We ran v2-sregTM on the (100) surface of Zr2In [C2/m] (11.5 Å film) and found that its work function is 4.4 eV.
We ran HSE06 on a Sn atom occupying a vanadium lattice site (Sn_V) in VAgCs2S4 [Fddd] (1/4 substitution) (remark: doubtful) and found that its net spin moment of the cell is 1 μB.
We ran r2SCAN on the (101) surface of V8W [I4/mmm] (8.5 Å film) and found that its mean distance to the nearest neighbour is 2.466 Å, its distance between the film's outermost nuclei is 7.160 Å and its shortest distance between two atoms is 2.387 Å.
When the (10-10) hexagonal Be3N2 surface (film thickness 7.4 Å) is calculated with LDA, the ionization energy is 5.0 eV.
When a N atom occupying an O lattice site (NO) (next to 1 Co, 1 Cu and 2 Ni) in NiCoCuO4 [Imma] (1/16 substitution) is calculated with r²SCAN+rVV10 (remark: doubtful: it includes the strain energy of another functional's geometry), the substitution energy is 2.7 eV.
When the (11-20) Ni2PdPt surface [R3m] (film thickness 8.0 Å) is calculated with r2SCAN, the mean distance to the nearest neighbour is 2.499 Å, the distance between the film's outermost nuclei is 6.867 Å and the shortest distance between two atoms is 2.357 Å.
We ran mBEEF on AgPt2Hf [P4/mmm] and found that its density of states within about 0.4 eV of the Fermi level is 0.266 states/eV per atom.
We ran PBEsol on neutral O in an interstitial position (O_i) in BiScSe [P4/nmm] (periodic cell with 24 atoms) and found that its density of states within about 0.4 eV of the Fermi level is 0.369 states/eV per atom.